Simulation summary

Si (silicon), pair made of a substitutional Sb impurity and an interstitial N atom, charge +1, spin 1/2, about Cs symmetry, nucleus: Si with 1 N at 1.77 Å and 3 Si at 2.33 to 2.44 Å, 3.04 Å from the atom with the most spin
functional: HSE06
remark: sensitive to the k-mesh; the isotropic part lacks core polarization
²⁹Si isotropic hyperfine coupling constant: -51.4 MHz
silicon-29 dipolar hyperfine coupling constant (A∥ − A<sub>iso</sub>)/2: -1.82 MHz